Computed values

PET-OMAD-S (machine-learned potential) run on Cu8SbAs3 (Amm2), +1% biaxial strain in the (010) plane, other dimensions held finished: E(ε) − E(0) = 2.308 meV atom⁻¹, mean biaxial stress (tension positive) = 2.502 GPa
PBEsol run on As₂OSi₂ (Cmc2₁, No. 36), -2.25% (100) biaxial strain finished: cell parameter a = 10.46 Å, cell length b = 6.169 Å, cell length c = 5.882 Å, density = 3.886 g cm⁻³, average distance from each atom to its closest neighbor = 1.945 Å, distance from oxygen to the closest atom in its first coordination shell = 1.674 Å
HSE06@PBE run on AlB₂N₃ (Amm2, No. 38), at a pressure of 3 GPa finished: computed energy gap = 4.72 eV
PET-OMat-S (machine-learned potential) run on ordered AlAs₀.₂₅Sb₀.₇₅ (Cm, No. 8), -0.75% (010) biaxial strain finished: E(ε) − E(0) = 1.183 meV atom⁻¹, mean biaxial stress (tension positive) = -0.861 GPa